Simulation summary

r2SCAN meta-GGA predicts that VNbCN (C2/m, monoclinic) has a mean atomic volume of 10 Å³/atom.
r2SCAN meta-GGA gives indium gallium aluminum nitride (In₂GaAl₂N₅) (I-4m2, tetragonal) an electron effective mass of 0.19 m₀.